With rev-vdW-DF2, we obtain for the reaction cyclo[CCHCHCHCH]* → cyclo[CCCHCHCH]* + H* on Ir(100) a stretched C-H bond length in the TS geometry (bond breaking) of 1.51 Å, a ν‡ (magnitude of the imaginary frequency, fixed slab) of 792 cm⁻¹, a net QTAIM charge on the adsorbate in the transition state of -0.34 e and a ΔE_ZPE‡ for the forward reaction of -0.13 eV.
Calculations on the reaction Rh(acac)(cod)* → Rh(CH3C(O)CHC(CH2)O)(cod)* + H* on Rh(211) precovered with 7.9 O per nm² (1.78 nm² cell, acac: acetylacetonate, cod: 1,5-cyclooctadiene) with rev-vdW-DF2 yield a stretched C-H bond length in the TS geometry (bond breaking) of 1.57 Å, a ν‡ (magnitude of the imaginary frequency, fixed slab) of 931 cm⁻¹, a net QTAIM charge on the adsorbate in the transition state of 0.53 e and a ΔE_ZPE‡ for the forward reaction of -0.15 eV.
Calculations on the reaction Ru(dmbd)(CO)3* → Ru(CH3C(CH2)C(CH2)CH2)(CO)3* + H* on Ru(10-15) precovered with 1.2 dmbd per nm² (1.69 nm² cell, dmbd: 2,3-dimethylbutadiene) with rev-vdW-DF2 yield a stretched C-H bond length in the TS geometry (bond breaking) of 1.51 Å, a ν‡ (magnitude of the imaginary frequency, fixed slab) of 976 cm⁻¹, a net QTAIM charge on the adsorbate in the transition state of -1.82 e and a ΔE_ZPE‡ for the forward reaction of -0.09 eV.
With rev-vdW-DF2, we obtain for the reaction Mo((CH3)3CN)2(N(CH3)2)2* → Mo((CH3)3CN)2(CH3NCH2)(N(CH3)2)* + H* on Mo(321) precovered with 5.4 CO per nm² (1.67 nm² cell) (remark: the barrier may be far too high, as the path may not begin at the reactant's lowest pose) a stretched C-H bond length in the TS geometry (bond breaking) of 1.56 Å, a ν‡ (magnitude of the imaginary frequency, fixed slab) of 947 cm⁻¹, a net QTAIM charge on the adsorbate in the transition state of -1.84 e and a ΔE_ZPE‡ for the forward reaction of -0.19 eV.